DFT results

HISS predicts that Ba_Hf in m-HfO2 (total spin moment of 1 μB in the +1 charge state and 0 μB in the 0 charge state) (remark: such values missed their lab check) has a relaxation energy in charge state +1, from the equilibrium geometry of charge state 0 of 1.32 eV, a Huang–Rhys S of the final charge state +1 after a vertical transition at the geometry of charge state 0 of 36, an effective phonon energy ħΩ in charge state +1, along the +1/0 configuration coordinate of 32 meV, a relaxation energy in charge state 0, from the equilibrium geometry of charge state +1 of 1.48 eV, a Huang–Rhys S of the final charge state 0 after a vertical transition at the geometry of charge state +1 of 38 and an effective phonon energy ħΩ in charge state 0, along the +1/0 configuration coordinate of 34 meV.

harmonic transition-state theory on rev-vdW-DF2 gives the reaction TaCp(CO)4* → TaCp(CO)3* + CO* on Al-terminated Al3Ta(110) precovered with 17.2 Al per nm² (1.86 nm² cell) (remark: this method missed its lab check on clean surfaces' barriers; may be too fast, as any rise to the separated fragments isn't counted) a lg(k_fwd/s⁻¹) at 200 °C of 5.0, a lg(k_fwd/s⁻¹) at 300 °C of 6.4, a lg(k_fwd/s⁻¹) at 400 °C of 7.5 and a log10 of the reactive sticking coefficient at 300 °C of -7.4.

r²SCAN+rVV10 predicts that SiH(NMe2)3 adsorbed on α-quartz SiO2(0001) with 9.7 geminal silanols per nm² (molecular adsorption, coverage 0.70 nm⁻²) (remark: this method missed its lab check) has an E_ads (negative for stable adsorption) of -0.80 eV.

r²SCAN on r²SCAN+rVV10 geometries gives a C atom (bonded to H, N and C; one of 2 alike) of intact adsorbed pyridine on O-covered Mo(110) (0.50 ML, threefold sites, 2×1) (at a coverage of 0.89/nm²) a Bader effective charge of carbon in the ground state of 0.52 e, a net Bader charge of the core-ionized carbon atom, core-hole charge included of -0.78 e and a change in adsorbate Bader electron population from the ground state to the core-hole state (overestimates electron transfer) of 0.88.

HSE06 on r²SCAN+rVV10 geometries predicts that a free-standing Hf0.5Zr0.5O2 slab (parent phase: tetragonal P42/nmc, orientation: (110), cation layers: 8) (2 O replaced (2 F for each) per 26 Å² surface cell per side, layer-by-layer Hf/Zr ordering, indices of the 3.6 × 3.6 × 5.2 Å bulk cell) (remark: not checked against measurements; it may have no barrier to the lower form; only metastable; the k-mesh can miss a band edge) has an IP (surface with the higher vacuum level) of 8.81 eV, a lower of the two faces' vacuum levels minus the valence band edge energy of 8.73 eV, a χ (face with higher E_vac) of 3.02 eV, an EA (lower-vacuum-level face) of 2.94 eV and a calculated electronic band gap (counting any surface states) of 5.80 eV.

r²SCAN+rVV10 gives Zr(NEtMe)4 adsorbed on bare W(110) (molecular adsorption, coverage 0.67 nm⁻²) (remark: this method missed its lab check) an E_ads (negative for stable adsorption) of -4.00 eV.

harmonic transition-state theory on rev-vdW-DF2 gives the reaction of adsorbed EtCp with adsorbed O to form cyclo[C(CHCH3)CHCHCHCH]* and OH* on the Ru(0001) surface (remark: this method missed its lab check on barriers) a log10 of the forward rate coefficient in s⁻¹ per surface site at 200 °C, for unit coverages of the reactants of 0.6, a log10 of the forward rate coefficient in s⁻¹ per surface site at 300 °C, for unit coverages of the reactants of 2.8, a log10 of the forward rate coefficient in s⁻¹ per surface site at 400 °C, for unit coverages of the reactants of 4.3 and a log10 of the reverse rate constant in s⁻¹ at 300 °C, per site at unit coverages of 3.5.

HSE06 on r²SCAN+rVV10 geometries predicts that ZrO2 in the polar orthorhombic Pca2_1 structure with Mo replacing 12.5% of the cations and 6.25% of the cation sites left empty for charge compensation (zero external stress, single Zr26Mo4O64 SQS cell, lowest-lying free (unconstrained) switching path found, 32-f.u. cell) (remark: not checked against measurements) has a polarization reversal barrier of 3.9 meV per formula unit.

binary-encounter-Bethe (BEB) theory on Hartree-Fock orbitals with an ωB97M-V threshold predicts that gaseous WHF5 (name: pentafluorohydridotungsten) (remark: not checked against measurements; Hartree-Fock's electronic state may differ from DFT's) has a total electron-impact ionization cross section at 200 eV of 7.74 Å², a total electron-impact ionization cross section at 500 eV of 5.24 Å² and a total electron-impact ionization cross section at 1000 eV of 3.37 Å².

DFT-r2SCAN predicts that Mn on Zn's site in ZnInGaO4 in R3m has a local magnetic moment on the Mn atom in charge state +1, within its PAW sphere of 3.67 Bohr magnetons and a local magnetic moment on the Mn atom in charge state 0, within its PAW sphere of 4.46 Bohr magnetons.

PBEsol on HSE06 geometries predicts that an O vacancy with 2 N in place of 2 O beside it (charge +3; spin moment 1 μB; 1.3 Å into the amorphous Al2O3 from the interface; nearest its centre are Al at 1.2 Å, N at 1.6 Å and N at 1.9 Å) in a stack of amorphous Al2O3 on amorphous InGaZn4O7 (remark: atoms' shifts narrowly missed their lab check; one small model of the interface; includes a wider rearrangement of the stack; atoms move off their sites) has a defect-induced initial-state Al 2p core-level shift for one atom 3.4 Å from the defect center of 0.97 eV, a defect-induced initial-state Al 2p core-level shift for one atom 3.6 Å from the defect center of 0.29 eV, a defect-induced initial-state Al 2p core-level shift for one atom 3.7 Å from the defect center of 1.14 eV, a defect-induced initial-state O 1s core-level shift for one atom 3.8 Å from the defect center of -0.17 eV, a defect-induced initial-state O 1s core-level shift for one atom 4.1 Å from the defect center of 1.34 eV and a defect-induced initial-state Al 2p core-level shift for one atom 4.3 Å from the defect center of 1.27 eV.

r²SCAN+rVV10 gives a C atom (in C5H5; bonded to H and 2 C, and to Ir of the surface; C-C 1.49 Å, C-surface Ir 2.11 Å) of the adsorbed product of the step RuCp2 → Ru(C5H5)* + C5H5* on clean (111) surface of iridium (at a coverage of 0.98/nm²) (remark: the product may have lower forms) a r(C-H) of 1.09 Å and a perpendicular height above the outermost heavy atom of the adsorbate-free substrate of 2.1 Å.

ωB97X-D3(BJ) predicts that gaseous MoCp2(OH)⁺ (singlet, cation of: bis(cyclopentadienyl)(hydroxo)molybdenum) has a stockholder (Hirshfeld) charge on Mo of 0.60 e, a Hirshfeld fragment charge of each Cp of 0.26 e and a Hirshfeld charge of the hydroxo ligand of -0.12 e.

rev-vdW-DF2 predicts that the formation of NH* and C* from CNH* on the Si-terminated (021) facet of TiSi2 in the C49 structure (axis convention a < c < b) (remark: not checked against measurements) has an energy change of the surface reaction, each species adsorbed on its own of -1.28 eV.

DFT-HSE06 gives vacancy-mediated Ca diffusion on the In sublattice in c-In2O3 (path: the lowest for long-range travel, charge -4) (remark: the pair may not be bound; a rival form or path lies close; not checked against measurements) a ΔP_min, lowest principal value of the transition-state elastic dipole tensor less the orientational average of the ground-state one (P > 0 for expansion) of -8.1 eV, an intermediate principal component of the activation elastic dipole, saddle point minus orientation-averaged ground state (positive if it expands the crystal) of 2.4 eV and a largest principal value of the saddle-point elastic dipole tensor relative to the orientationally averaged ground-state dipole tensor (positive for lattice expansion) of 5.2 eV.

DFT-HSE06 predicts that Sc-doped wurtzite GaN (33.3% of cations replaced), dopants in full columns along [0001] (Ga32Sc16N48 periodic cell, no epitaxial constraint, relaxed lattice, free of domain walls) (remark: not checked against measurements) has a C11 of 294 GPa, a C12 of 138 GPa, a C13 of 120 GPa, a C33 of 256 GPa and a C44 of 81 GPa.